Computed values

According to transition-state theory on optB88-vdW//r²SCAN+rVV10, the reaction [C8H17S]* + MoCl5 → Cl* + [C8H17S]MoCl4* at a full inhibitor layer of 1-octanethiol (bound by OctSH → C8H17S* + ½ H2; 5.9 per nm²) on clean (110) surface of molybdenum (at a gas pressure of 10 Pa, in a 1.54 nm² simulation cell) (remark: not checked against measurements; from a constrained structure, not a true saddle; the top may be a constrained point on the way into the layer; with estimated vibrations) has a log10 of the fraction of impinging molecules that react at 400 °C of -21.6. According to r²SCAN, an O atom (bonded to 3 In and 1 Zn at 1.93 to 2.30 Å) in amorphous indium gallium zinc oxide with an atomic ratio of In:Ga:Zn = 3:1:2 (quenched structure 1, no defects) (remark: such values missed their lab check; a learned potential made the glass; the sign means little, as η is near 1) has a ¹⁷O quadrupole coupling C_Q (eQV_zz/h) of 2.00 MHz and a quadrupole asymmetry parameter η of 0.93. At the B2GP-PLYP-D3(BJ)//ωB97X-D3(BJ) level, the gas-phase ion-pair formation e⁻ + WClBr3 → WBr3⁺ + Cl⁻ + e⁻ (remark: not checked against measurements; a ground state's spin is unsure) shows a thermodynamic threshold energy at 0 K of 8.32 eV. At the scalar-relativistic r²SCAN level, the isolated neutral Mn–Sn diatomic system (ΔE = E_pair − ΣE_atom, lowest electronic state identified) (remark: not checked against measurements) shows an E_int at R = 0.3 Å of 7992.0 eV, an E_int at R = 0.35 Å of 5387.5 eV, an E_int at R = 0.4 Å of 3768.1 eV, an E_int at R = 0.45 Å of 2724.3 eV, an E_int at R = 0.5 Å of 1999.9 eV and an E_int at R = 0.6 Å of 1071.1 eV. According to PBEsol on HSE06 geometries, a platinum atom occupying a gallium lattice site (Pt_{Ga}) in indium gallium zinc oxide (InGaZnO4) (#10) (Ga and Zn ordered in rows, charge +2, spin 1/2, about C1 symmetry, nucleus: In with 6 O at 2.13 to 2.25 Å, 3.68 Å from the atom with the most spin) (remark: the isotropic part lacks core polarization) has an indium-115 isotropic HFC constant of -5.01 MHz and an axial component of the ¹¹⁵In hyperfine tensor, (A∥ − a_iso)/2 of 0.39 MHz. At the r²SCAN+rVV10 on rescaled rev-vdW-DF2 geometries level, As in place of one Ru atom 4.2 Å below the Al/Ru-terminated RuAl(110) surface (remark: the same calculation in rev-vdW-DF2 missed its lab check on pure metals; the slab may have a lower magnetic state) shows a substitutional incorporation energy (As source: gaseous AsH3 minus 3/2 H2, Ru sink: crystalline Ru) of 0.65 eV. At the binary-encounter-Bethe (BEB) theory on Hartree-Fock orbitals with an ωB97M-V threshold level, gaseous HfEtCl3 (name: trichloro(ethyl)hafnium) (remark: not checked against measurements; Hartree-Fock's electronic state may differ from DFT's) shows a Maxwellian electron-impact ionization rate coefficient at T_e = 2 eV of 2.7e-16 m³/s, a Maxwellian electron-impact ionization rate coefficient at T_e = 3 eV of 2.7e-15 m³/s, a Maxwellian electron-impact ionization rate coefficient at T_e = 5 eV of 2.1e-14 m³/s and a Maxwellian electron-impact ionization rate coefficient at T_e = 10 eV of 1.2e-13 m³/s. At the PBEsol level, wurtzite GaN with B on 4.17% of the cation sites ((0001) film at +2% biaxial strain, one quasi-random Ga46B2N48 cell, single domain) (remark: the same calculation in r2SCAN+rVV10 missed its lab check) shows a piezoelectric charge constant d33,f of a clamped film, perpendicular to the film plane of 2.71 pm/V. At the rev-vdW-DF2//r²SCAN+rVV10 level, the etch step (*Ge)2(*SiF)SiF → the surface without it + SiF2(g) (SiF2 leaving, with its neighbour's F; Ge in place of two of the site's Si neighbours) on Si(100)-(2×1), with one F on each dimer atom (1.18 nm² cell) (remark: r2SCAN+rVV10 missed its lab check on barriers; for the first to leave a perfect terrace; the products lie above the transition state; the saddle covers only part of the step) shows a reaction barrier of 3.49 eV and a max_(i<j) (E_j − E_i) along the reaction path, including desorption of 3.70 eV. At the PBE0-D3(BJ)//ωB97X-D3(BJ) level, the gas-phase dissociative ionization e⁻ + ZrF3(OH) → ZrF3⁺ + OH + 2 e⁻ (remark: not checked against measurements) shows a thermodynamic threshold energy at 0 K of 13.30 eV. According to harmonic transition-state theory on r²SCAN+rVV10//rev-vdW-DF2, MoOCl4* → MoOCl3* + Cl* on the Mo/Si-terminated (110) surface of tetragonal MoSi2 (remark: the same calculation in rev-vdW-DF2 missed its lab check on barriers; it probably has a faster way to split) has a log10(k_f/s⁻¹) at 200 °C of 11.3, a log10(k_f/s⁻¹) at 300 °C of 11.5, a log10(k_f/s⁻¹) at 400 °C of 11.6, a 300 °C reverse rate constant per site at unit coverages, log10(k/s⁻¹) of 4.3 and a log10 of the fraction of gas-phase collisions with the surface that lead to reaction at 300 °C of 0.0. According to RPBE//rev-vdW-DF2, the reaction Rh(CH2CHCH2)3(g) + 1/2 [Al(N(CH3)2)3]2(g) → RhAl(s) + 3 CH3CHCH2(g) + 3 HCN(g) + 3 CH4(g) (remark: this method missed its lab check, putting depositions too far uphill) has a ΔE_elec of reaction of -0.94 eV, a Δ_rG at 200 °C, p_i = 1 bar for every gas of -7.33 eV, a Δ_rG at 300 °C, p_i = 1 bar for every gas of -8.54 eV and a Δ_rG at 400 °C, p_i = 1 bar for every gas of -9.73 eV. According to HSE06 on r²SCAN+rVV10 geometries, HfO2 in the orthorhombic Pbcn structure (epitaxially strained to the (001) plane of the polar phase at -1% biaxial strain, in its own lowest-energy orientation) (remark: not checked against measurements) has a calculated energy band gap of 6.59 eV. According to rev-vdW-DF2, the surface dissociation step AlHF* + * → AlH* + F* on Al/Co-terminated CoAl(110) (remark: this method missed its lab check) has an E_TS − E_IS, with the adsorbed reactant as initial state of 1.52 eV. According to LDA on r²SCAN+rVV10 geometries, a shorted capacitor of polar (Pca21) Hf0.5Zr0.5O2 (001) between TaN(001) electrodes (8 cation planes thick, ordered alloy, rock-salt TaN strained to fit the film, abrupt single-domain model, polarization counted from cubic fluorite) (remark: the same calculation in r2SCAN+rVV10 missed its lab check; the electrode is strained by up to 6.9%; includes any change in the interface's bonding) has a Φ_n(P away from electrode) − Φ_n(P toward electrode) of 0.28 eV. According to B3LYP-D4/C-PCM, the second intermediate in the aqueous cleavage of the Si-O bond of Si(OH)3-OGa(OH)2(H2O) (a cluster model of a silicate of Ga) by HF with H3O⁺ (3 further explicit waters, etchant at 1 mol/L, its parts already together, associative path; at this point: adduct) has a Si-O bond distance (bond to the leaving group) of 1.615 Å, a Si-F bond length (entering group) of 1.726 Å and an angle θ between the newly formed bond and the bond to the leaving group (LG) of 95 °.